When rhombohedral ordered AlP0.5Sb0.5 in R3m (Pm ordered phase, 50% dissimilar pairs) is calculated with DFT-PBE (remark: doubtful: it includes the strain energy of another functional's geometry), the energy relative to the R3m order is -0.011 meV/atom. When tetragonal ordered AlP0.5As0.5 in P-4m2 is calculated with PET-MAD-S 1.6 (machine-learned potential), the energy relative to the R3m order is -1.750 meV/atom. When monoclinic Sr2SeSO2 in Cc is calculated with DFT-PBEsol (remark: doubtful: the cells may differ in a second way, such as a distortion that only some of them made, so their differences needn't come from the stated change), the energy relative to the R3m order is -21.00 meV/atom. When cubic ordered In0.5Ga0.5N in F-43m is calculated with PBEsol+D3(BJ) (remark: doubtful: it includes the strain energy of another functional's geometry), the energy relative to the R3m order is 0.094 meV/atom. We ran Stillinger-Weber (force field) on CdHgS2 in P-4m2 and found that its energy relative to the R3m order is -0.024 meV/atom. When orthorhombic ordered CdSe0.5Te0.5 in Ima2 is calculated with PET-MAD-S 1.6+D3(BJ) (machine-learned potential), the energy relative to the R3m order is -2.530 meV/atom. When monoclinic YAlN2 in Cm (Pm ordered phase, 50% dissimilar pairs) is calculated with DFT-PBE, the energy relative to the R3m order is 0.003 meV/atom. We ran MACE-MPA-0 (machine-learned potential) on cubic ordered Ga0.5Al0.5N in F-43m and found that its energy relative to the R3m order is 0.059 meV/atom. We ran DFT-HSE06 on GaB3SbAs3 in R3m (Cm order with 50% unlike pairs) (remark: doubtful: it includes the strain energy of another functional's geometry) and found that its energy relative to the R3m order is 0.425 meV/atom. We ran DFT-PBE on CaMgOS in Cm (remark: doubtful: it includes the strain energy of another functional's geometry) and found that its energy relative to the R3m order is -50.16 meV/atom. When rhombohedral Y3Sc4N7 in R-3m (R-3m ordered phase, 14% dissimilar pairs) is calculated with DFT-PBEsol, the energy relative to the R3m order is 1.359 meV/atom. We ran PET-MAD-S 1.6 (machine-learned potential) on cubic ordered ZnS0.5Se0.5 in F-43m and found that its energy relative to the R3m order is -0.132 meV/atom. We ran DFT (LDA) on orthorhombic ordered Ga0.5Al0.5P in Ima2 (remark: doubtful: it includes the strain energy of another functional's geometry) and found that its energy relative to the R3m order is 0.318 meV/atom. When tetragonal lithium gallium selenide in P-4m2 (Pm ordered phase, 67% dissimilar pairs) is calculated with revPBE+D3(BJ), the energy relative to the R3m order is -82.06 meV/atom. When TiSiC2 in Ima2 is calculated with rVV10 (remark: doubtful: it includes the strain energy of another functional's geometry), the energy relative to the R3m order is 27.03 meV/atom. We ran DFT-PBEsol on orthorhombic NbSiC2 in Ima2 (remark: doubtful: it includes the strain energy of another functional's geometry) and found that its energy relative to the R3m order is 50.44 meV/atom. When monoclinic PbSnSTe in P21/m is calculated with DFT-HSE06 (remark: doubtful: it includes the strain energy of another functional's geometry), the energy relative to the R3m order is -5.709 meV/atom. We ran MACE-MPA-0 (machine-learned potential) on Al2NP in R3m (Pm order with 50% unlike pairs) and found that its energy relative to the R3m order is 0.000 meV/atom. When tetragonal zinc tin nitride in P-4m2 is calculated with PET-OMAD-S (machine-learned potential), the energy relative to the R3m order is -97.20 meV/atom. When rhombohedral Mg4Zn3O7 in R-3m (R-3m ordered phase, 29% dissimilar pairs) is calculated with MACE-MPA-0 (machine-learned potential), the energy relative to the R3m order is 0.634 meV/atom. We ran MACE-MPA-0 (machine-learned potential) on monoclinic antimony arsenide in P2/m and found that its energy relative to the R3m order is 18.42 meV/atom. We ran DFT-PBE on cubic ordered GaP0.5Sb0.5 in F-43m and found that its energy relative to the R3m order is 0.315 meV/atom. When orthorhombic ordered Ga0.25Al0.75As0.75Sb0.25 in Imm2 is calculated with DFT-HSE06 (remark: doubtful: it includes the strain energy of another functional's geometry), the energy relative to the R3m order is 2.447 meV/atom. We ran GFN1-xTB (tight binding) on CuAu-ordered GaAlAs2 in P-4m2 and found that its energy relative to the R3m order is -4.961 meV/atom.